{"formula": "Mg3ZnS2Te2", "sg": "C2", "xc": "MACE-MPA-0 (machine-learned potential)", "K0 [GPa]": 45}
{"formula": "TiNbAl", "sg": "P63/mmc", "xc": "rev-vdW-DF2", "K0 [GPa]": 140}
{"formula": "TiNiSi2", "sg": "P4/nmm", "xc": "PET-OMat-S (machine-learned potential)", "K0 [GPa]": 136}
{"formula": "In2SSeTe", "sg": "Cm", "xc": "DFT (PBEsol)", "K0 [GPa]": 22}
{"formula": "Mg4Mn3RuAl4", "sg": "Immm", "xc": "DFT (PBEsol)", "K0 [GPa]": 73}
{"formula": "Y2Se2Te", "sg": "Immm", "xc": "PET-OMAD-S (machine-learned potential)", "K0 [GPa]": 41}
{"formula": "La4SnP", "sg": "P4/mmm", "xc": "DFT (PBEsol)", "K0 [GPa]": 54}
{"formula": "Sr2WCO6", "sg": "P-1", "xc": "r2SCAN meta-GGA", "K0 [GPa]": 136}
{"formula": "Fe2Zn2OTe3", "sg": "C222", "xc": "PET-OMat-S (machine-learned potential)", "K0 [GPa]": 41}
{"formula": "Au5AgSi", "sg": "P4/mmm", "xc": "DFT (PBEsol)", "K0 [GPa]": 152}
{"formula": "SrPb2SnTe4", "sg": "P4/mmm", "xc": "MACE-MPA-0 (machine-learned potential)", "K0 [GPa]": 38}
{"formula": "NiInSn", "sg": "I4/mmm", "xc": "HSE06 hybrid DFT", "K0 [GPa]": 90}
{"formula": "In2Te2BrI", "sg": "Cm", "xc": "optPBE-vdW", "K0 [GPa]": 12}
{"formula": "LaMnCoP2", "sg": "I-4m2", "xc": "r2SCAN meta-GGA", "K0 [GPa]": 129}
{"formula": "Zn2FeH6", "sg": "Fm-3m", "xc": "DFT (PBEsol)", "K0 [GPa]": 109}
{"formula": "SiC", "sg": "Pnnm", "measured": "SiC (phase not stated): bulk modulus = 213 GPa (ceramic of density 3.12 g/cm3)", "xc": "DFT (PBEsol)", "K0 [GPa]": 206}